Computed values

formula; symmetry; system; theory; remark; result
B-ditantalum pentoxide; -; under biaxial strain of +1.5% in the (001) plane; r2SCAN meta-GGA; -; "energy difference ΔE with respect to the unstrained lattice 4.480 meV atom⁻¹; direction-averaged in-plane stress σip (positive for tension) 4.215 GPa"
Y2LaO4; #63; under biaxial strain of -0.75% in the (001) plane; HISS; -; "energy difference ΔE with respect to the unstrained lattice 1.569 meV atom⁻¹; direction-averaged in-plane stress σip (positive for tension) -2.215 GPa"
Al3Pd4La2Si; #115; under biaxial strain of +0.8% in the (100) plane; rMS-RPBEl; -; "energy difference ΔE with respect to the unstrained lattice 1.134 meV atom⁻¹; direction-averaged in-plane stress σip (positive for tension) 1.317 GPa"
In2Al6Sb5As3; P3m1; -1.5% biaxial strain in the (0001) plane, other dimensions held; PET-OMAD-S (machine-learned potential); -; "energy difference ΔE with respect to the unstrained lattice 5.086 meV atom⁻¹; direction-averaged in-plane stress σip (positive for tension) -2.001 GPa"
K2TeBrCl5; #107; uniaxially strained by +2.4% along [100]; r2SCAN meta-GGA; -; "energy difference ΔE with respect to the unstrained lattice 0.925 meV atom⁻¹; uniaxial stress σ (positive in tension) 0.385 GPa"
zinc tantalate; #5; +2.4% (001) biaxial strain, out-of-plane dimension fixed; PET-MAD-S 1.6 (machine-learned potential); -; "energy difference ΔE with respect to the unstrained lattice 13.12 meV atom⁻¹; direction-averaged in-plane stress σip (positive for tension) 6.850 GPa"
CdZn6Se7; R3m; -0.75% biaxial strain in the (0001) plane; PET-OMat-S (machine-learned potential); -; "energy difference ΔE with respect to the unstrained lattice 0.946 meV atom⁻¹; direction-averaged in-plane stress σip (positive for tension) -0.834 GPa"
CdPb3Se2Te2; #166; under biaxial strain of -0.75% in the (11-20) plane; GFN1-xTB (tight binding); -; "energy difference ΔE with respect to the unstrained lattice 0.952 meV atom⁻¹; direction-averaged in-plane stress σip (positive for tension) -0.744 GPa"
Sr2Sc2O5; P4/mmm; -1.5% biaxial strain in the (100) plane; MACE-MPA-0+D3(BJ) (machine-learned potential); -; "energy difference ΔE with respect to the unstrained lattice 1.789 meV atom⁻¹; direction-averaged in-plane stress σip (positive for tension) -1.542 GPa"
In3NP2; #156; +1.6% (0001) biaxial strain, out-of-plane dimension fixed; r2SCAN meta-GGA; -; "energy difference ΔE with respect to the unstrained lattice 5.892 meV atom⁻¹; direction-averaged in-plane stress σip (positive for tension) 2.730 GPa"
GaIn2Zn2Ge; #1; under biaxial strain of +1.6% in the (001) plane; PET-MAD-S 1.6 (machine-learned potential); doubtful; "energy difference ΔE with respect to the unstrained lattice 2.351 meV atom⁻¹; direction-averaged in-plane stress σip (positive for tension) 1.162 GPa"
HgGeSe; #31; under biaxial strain of +1.2% in the (001) plane; DFT-LDA; doubtful; energy difference ΔE with respect to the unstrained lattice 1.416 meV atom⁻¹